compound	case	theory	remark	ΔEFS of a substitutional solute, bulk Al3Sc site to Al3Sc fracture surface (negative if bound) [eV]
P_Sc at the Al3Sc(111)//Ru(0001) CSL interface	areal solute density 1/0.87 nm⁻², commensurate 3:13 surface cells, θ = 16.1°, ε(Ru) = 2.7%, 2.7%	r2SCAN	not checked against measurements; an idealized interface, with no sites tried inside the Ru; the conductor would break within itself first	-1.15